Relaxed structures from a DFT study of interstitial C at the Σ5 (310)[001] symmetric tilt grain boundary in fcc Cu; one C atom per 0.20 nm² of boundary, pulled along its normal at 0 K with the lateral lattice held, 40-site bicrystal 3.6 Å across at its narrowest with boundaries 12 Å apart

They can include metastable forms, forms that only their symmetry keeps from distorting, and reference structures, such as a clean host or a free molecule. Many lattices were held, and may come from another functional. Learned potentials proposed many of the starting structures, and made any amorphous part.

A periodic cell (40 Cu atoms), relaxed in PBEsol with the lattice held, which leaves a tensile stress of 18.1 GPa along z:
40
Lattice="3.5692 0 0 0 5.6434 0 0 0 26.7098" pbc="T T T"
Cu 0.886 0.772 0.029
Cu 0.886 3.145 1.225
Cu 2.671 1.387 1.907
Cu 0.886 5.344 2.572
Cu 2.671 3.647 3.186
Cu 0.886 1.965 3.778
Cu 2.67 0.269 4.44
Cu 0.886 4.215 5.077
Cu 2.67 2.524 5.719
Cu 0.886 0.835 6.349
Cu 2.67 4.79 6.989
Cu 0.886 3.101 7.619
Cu 2.67 1.408 8.263
Cu 0.886 5.354 8.899
Cu 2.669 3.659 9.562
Cu 0.885 1.977 10.152
Cu 2.67 0.28 10.767
Cu 0.885 4.237 11.431
Cu 2.67 2.48 12.113
Cu 2.671 4.849 13.313
Cu 0.887 0.994 13.984
Cu 2.672 2.667 14.716
Cu 0.887 4.357 15.278
Cu 2.671 0.38 15.859
Cu 0.888 2.058 16.55
Cu 2.672 3.742 17.179
Cu 0.888 5.414 17.802
Cu 2.672 1.44 18.439
Cu 0.887 3.116 19.074
Cu 2.672 4.795 19.701
Cu 0.888 0.825 20.349
Cu 2.672 2.504 20.977
Cu 0.888 4.181 21.612
Cu 2.672 0.206 22.248
Cu 0.887 1.878 22.87
Cu 2.671 3.563 23.501
Cu 0.887 5.241 24.193
Cu 2.671 1.263 24.774
Cu 0.887 2.953 25.334
Cu 2.671 4.627 26.068

A periodic cell (40 Cu atoms), relaxed in PBEsol with the lattice held, which leaves a tensile stress of 18.6 GPa along z:
40
Lattice="3.5692 0 0 0 5.6434 0 0 0 27.0581" pbc="T T T"
Cu 0.887 0.805 0.006
Cu 0.888 3.111 1.285
Cu 2.672 1.369 1.966
Cu 0.887 5.33 2.649
Cu 2.674 3.634 3.256
Cu 0.889 1.955 3.845
Cu 2.673 0.263 4.517
Cu 0.889 4.209 5.155
Cu 2.672 2.521 5.801
Cu 0.887 0.835 6.433
Cu 2.672 4.791 7.076
Cu 0.889 3.107 7.71
Cu 2.673 1.417 8.354
Cu 0.888 5.364 8.994
Cu 2.673 3.672 9.664
Cu 0.887 1.995 10.253
Cu 2.672 0.298 10.859
Cu 0.888 4.26 11.546
Cu 2.673 2.52 12.221
Cu 2.672 4.814 13.511
Cu 0.888 0.937 14.274
Cu 2.672 2.635 14.924
Cu 0.888 4.322 15.517
Cu 2.672 0.354 16.113
Cu 0.888 2.039 16.792
Cu 2.671 3.724 17.427
Cu 0.887 5.4 18.057
Cu 2.671 1.43 18.695
Cu 0.886 3.11 19.332
Cu 2.67 4.794 19.965
Cu 0.885 0.827 20.617
Cu 2.67 2.511 21.25
Cu 0.885 4.191 21.888
Cu 2.669 0.221 22.526
Cu 0.885 1.897 23.154
Cu 2.669 3.582 23.789
Cu 0.886 5.265 24.47
Cu 2.671 1.296 25.064
Cu 0.885 2.982 25.653
Cu 2.67 4.679 26.314

A periodic cell (40 Cu atoms), relaxed in RPBE with the lattice held, which leaves a tensile stress of 0.8 GPa along z:
40
Lattice="3.6793 0 0 0 5.8176 0 0 0 23.9425" pbc="T T T"
Cu 0.917 0.908 0.002
Cu 2.757 4.839 0.004
Cu 0.916 3.213 1.186
Cu 2.757 1.436 1.611
Cu 0.917 5.505 2.168
Cu 2.756 3.795 2.794
Cu 0.917 2.006 3.389
Cu 2.756 0.281 3.945
Cu 0.917 4.358 4.523
Cu 2.756 2.61 5.12
Cu 0.917 0.863 5.703
Cu 2.756 4.941 6.273
Cu 0.916 3.194 6.856
Cu 2.756 1.445 7.452
Cu 0.917 5.523 8.03
Cu 2.756 3.799 8.587
Cu 0.917 2.009 9.183
Cu 2.756 0.3 9.808
Cu 0.917 4.368 10.365
Cu 2.756 2.593 10.79
Cu 0.917 0.97 11.965
Cu 2.756 4.899 11.975
Cu 2.756 2.593 13.157
Cu 0.917 4.368 13.584
Cu 2.757 0.3 14.14
Cu 0.917 2.01 14.765
Cu 2.757 3.8 15.36
Cu 0.917 5.524 15.917
Cu 2.757 1.448 16.495
Cu 0.917 3.197 17.092
Cu 2.757 4.944 17.674
Cu 0.917 0.866 18.244
Cu 2.757 2.613 18.827
Cu 0.917 4.363 19.423
Cu 2.757 0.285 20.002
Cu 0.917 2.011 20.558
Cu 2.757 3.8 21.154
Cu 0.918 5.509 21.778
Cu 2.757 1.442 22.336
Cu 0.917 3.217 22.762

A periodic cell (40 Cu atoms), relaxed in RPBE with the lattice held, which leaves a tensile stress of 4.6 GPa along z:
40
Lattice="3.6793 0 0 0 5.8176 0 0 0 24.6608" pbc="T T T"
Cu 0.915 0.863 0.002
Cu 2.755 4.797 -0.001
Cu 0.915 3.174 1.213
Cu 2.755 1.394 1.68
Cu 0.915 5.476 2.241
Cu 2.755 3.762 2.888
Cu 0.916 1.99 3.491
Cu 2.755 0.264 4.071
Cu 0.916 4.348 4.664
Cu 2.756 2.604 5.277
Cu 0.916 0.864 5.871
Cu 2.756 4.946 6.464
Cu 0.916 3.206 7.058
Cu 2.755 1.462 7.672
Cu 0.916 5.547 8.265
Cu 2.755 3.82 8.845
Cu 0.915 2.048 9.447
Cu 2.755 0.334 10.094
Cu 0.915 4.416 10.656
Cu 2.755 2.635 11.122
Cu 0.915 1.012 12.335
Cu 2.754 4.947 12.333
Cu 2.753 2.634 13.544
Cu 0.914 4.415 14.01
Cu 2.753 0.333 14.573
Cu 0.913 2.047 15.219
Cu 2.753 3.819 15.821
Cu 0.913 5.547 16.401
Cu 2.753 1.463 16.995
Cu 0.913 3.207 17.607
Cu 2.753 4.947 18.201
Cu 0.913 0.865 18.795
Cu 2.753 2.606 19.389
Cu 0.913 4.35 20.001
Cu 2.753 0.266 20.595
Cu 0.913 1.993 21.175
Cu 2.753 3.765 21.777
Cu 0.913 5.479 22.423
Cu 2.754 1.398 22.987
Cu 0.913 3.178 23.452

A periodic cell (40 Cu atoms), relaxed in RPBE with the lattice held, which leaves a tensile stress of 7.7 GPa along z:
40
Lattice="3.6793 0 0 0 5.8176 0 0 0 25.3791" pbc="T T T"
Cu 0.919 0.833 -0.001
Cu 2.759 4.77 0.005
Cu 0.919 3.149 1.239
Cu 2.758 1.364 1.743
Cu 0.919 5.455 2.312
Cu 2.758 3.735 2.981
Cu 0.918 1.977 3.588
Cu 2.758 0.249 4.192
Cu 0.919 4.337 4.801
Cu 2.758 2.598 5.429
Cu 0.919 0.862 6.036
Cu 2.758 4.949 6.651
Cu 0.919 3.213 7.259
Cu 2.759 1.474 7.888
Cu 0.919 5.563 8.497
Cu 2.758 3.835 9.099
Cu 0.919 2.075 9.708
Cu 2.759 0.356 10.378
Cu 0.919 4.448 10.944
Cu 2.758 2.663 11.449
Cu 0.918 1.036 12.669
Cu 2.758 4.973 12.69
Cu 2.759 2.654 13.925
Cu 0.918 4.441 14.433
Cu 2.759 0.351 15.004
Cu 0.919 2.07 15.671
Cu 2.758 3.829 16.277
Cu 0.919 5.558 16.882
Cu 2.758 1.47 17.491
Cu 0.919 3.209 18.119
Cu 2.758 4.945 18.725
Cu 0.918 0.859 19.342
Cu 2.758 2.596 19.948
Cu 0.919 4.335 20.577
Cu 2.758 0.247 21.187
Cu 0.919 1.976 21.79
Cu 2.759 3.734 22.397
Cu 0.919 5.454 23.065
Cu 2.759 1.363 23.634
Cu 0.918 3.149 24.14

A periodic cell (40 Cu atoms), relaxed in RPBE with the lattice held, which leaves a tensile stress of 9.7 GPa along z:
40
Lattice="3.6793 0 0 0 5.8176 0 0 0 26.0973" pbc="T T T"
Cu 2.756 4.75 0.367
Cu 0.916 3.071 1.304
Cu 2.756 1.314 1.821
Cu 0.916 5.417 2.384
Cu 2.756 3.696 3.084
Cu 0.916 1.946 3.713
Cu 2.756 0.223 4.324
Cu 0.916 4.321 4.948
Cu 2.756 2.59 5.587
Cu 0.916 0.858 6.207
Cu 2.756 4.951 6.841
Cu 0.916 3.219 7.462
Cu 2.756 1.488 8.101
Cu 0.916 5.586 8.724
Cu 2.756 3.863 9.335
Cu 0.916 2.113 9.964
Cu 2.756 0.393 10.663
Cu 0.916 4.495 11.227
Cu 2.756 2.737 11.745
Cu 0.915 1.056 12.678
Cu 2.756 5.009 13.078
Cu 2.756 2.608 14.282
Cu 0.916 4.415 14.87
Cu 2.756 0.327 15.496
Cu 0.916 2.064 16.139
Cu 2.756 3.806 16.73
Cu 0.916 5.547 17.374
Cu 2.756 1.47 17.999
Cu 0.916 3.212 18.638
Cu 2.756 4.949 19.254
Cu 0.916 0.869 19.891
Cu 2.756 2.606 20.507
Cu 0.916 4.348 21.147
Cu 2.755 0.271 21.771
Cu 0.916 2.012 22.416
Cu 2.755 3.754 23.007
Cu 0.916 5.491 23.649
Cu 2.756 1.403 24.276
Cu 0.916 3.211 24.865
Cu 0.916 0.801 26.066

A periodic cell (40 Cu atoms), relaxed in RPBE with the lattice held, which leaves a tensile stress of 11.6 GPa along z:
40
Lattice="3.6793 0 0 0 5.8176 0 0 0 26.8156" pbc="T T T"
Cu 2.752 4.763 0.544
Cu 0.913 3.058 1.359
Cu 2.753 1.311 1.907
Cu 0.913 5.415 2.482
Cu 2.753 3.689 3.193
Cu 0.913 1.946 3.831
Cu 2.753 0.223 4.458
Cu 0.914 4.323 5.095
Cu 2.753 2.594 5.741
Cu 0.913 0.863 6.376
Cu 2.753 4.956 7.026
Cu 0.913 3.226 7.66
Cu 2.753 1.496 8.305
Cu 0.914 5.596 8.943
Cu 2.753 3.873 9.57
Cu 0.913 2.13 10.208
Cu 2.753 0.404 10.918
Cu 0.913 4.508 11.494
Cu 2.753 2.762 12.044
Cu 0.913 1.055 12.85
Cu 2.753 5.02 13.442
Cu 2.753 2.583 14.654
Cu 0.913 4.392 15.309
Cu 2.754 0.307 15.967
Cu 0.914 2.052 16.602
Cu 2.753 3.788 17.194
Cu 0.914 5.534 17.864
Cu 2.753 1.464 18.504
Cu 0.913 3.207 19.154
Cu 2.754 4.946 19.785
Cu 0.914 0.87 20.436
Cu 2.753 2.61 21.067
Cu 0.914 4.354 21.717
Cu 2.753 0.283 22.357
Cu 0.914 2.029 23.027
Cu 2.754 3.764 23.619
Cu 0.914 5.51 24.254
Cu 2.754 1.425 24.912
Cu 0.914 3.235 25.567
Cu 0.913 0.799 26.778

A periodic cell (40 Cu atoms), relaxed in RPBE with the lattice held, which leaves a tensile stress of 12.9 GPa along z:
40
Lattice="3.6793 0 0 0 5.8176 0 0 0 27.5339" pbc="T T T"
Cu 2.751 4.827 0.734
Cu 0.911 3.084 1.417
Cu 2.751 1.343 2.015
Cu 0.912 5.437 2.612
Cu 2.751 3.699 3.313
Cu 0.911 1.961 3.961
Cu 2.751 0.233 4.601
Cu 0.911 4.327 5.249
Cu 2.751 2.594 5.9
Cu 0.912 0.858 6.545
Cu 2.751 4.945 7.209
Cu 0.911 3.209 7.854
Cu 2.751 1.476 8.505
Cu 0.911 5.57 9.153
Cu 2.751 3.842 9.793
Cu 0.911 2.104 10.442
Cu 2.751 0.366 11.141
Cu 0.912 4.459 11.74
Cu 2.751 2.72 12.34
Cu 0.911 0.975 13.014
Cu 2.752 4.973 13.772
Cu 2.752 2.619 15.091
Cu 0.912 4.407 15.771
Cu 2.752 0.32 16.461
Cu 0.913 2.066 17.087
Cu 2.753 3.797 17.682
Cu 0.913 5.542 18.367
Cu 2.753 1.474 19.02
Cu 0.913 3.215 19.677
Cu 2.753 4.954 20.321
Cu 0.913 0.875 20.979
Cu 2.753 2.614 21.623
Cu 0.913 4.356 22.281
Cu 2.753 0.287 22.933
Cu 0.913 2.031 23.618
Cu 2.753 3.763 24.214
Cu 0.913 5.509 24.84
Cu 2.753 1.423 25.526
Cu 0.913 3.211 26.214
Cu 0.912 0.835 27.515

A periodic cell (40 Cu atoms), relaxed in RPBE with the lattice held, which leaves a tensile stress of 12.8 GPa along z:
40
Lattice="3.6793 0 0 0 5.8176 0 0 0 27.7135" pbc="T T T"
Cu 0.914 0.881 0.021
Cu 2.755 4.899 0.84
Cu 0.914 3.132 1.449
Cu 2.755 1.397 2.065
Cu 0.915 5.479 2.677
Cu 2.754 3.732 3.363
Cu 0.915 1.993 4.014
Cu 2.754 0.261 4.654
Cu 0.914 4.35 5.299
Cu 2.755 2.612 5.948
Cu 0.915 0.87 6.596
Cu 2.754 4.952 7.258
Cu 0.915 3.211 7.903
Cu 2.755 1.474 8.552
Cu 0.915 5.562 9.198
Cu 2.754 3.83 9.838
Cu 0.916 2.091 10.489
Cu 2.755 0.344 11.176
Cu 0.915 4.427 11.786
Cu 2.755 2.691 12.399
Cu 0.915 0.927 13.017
Cu 2.754 4.94 13.821
Cu 2.753 2.674 15.254
Cu 0.913 4.444 15.896
Cu 2.753 0.347 16.613
Cu 0.913 2.088 17.219
Cu 2.752 3.815 17.812
Cu 0.913 5.553 18.498
Cu 2.752 1.481 19.151
Cu 0.913 3.216 19.802
Cu 2.752 4.947 20.444
Cu 0.913 0.863 21.1
Cu 2.752 2.595 21.741
Cu 0.914 4.329 22.394
Cu 2.753 0.257 23.046
Cu 0.913 1.994 23.731
Cu 2.753 3.722 24.324
Cu 0.913 5.464 24.934
Cu 2.753 1.366 25.65
Cu 0.913 3.133 26.284
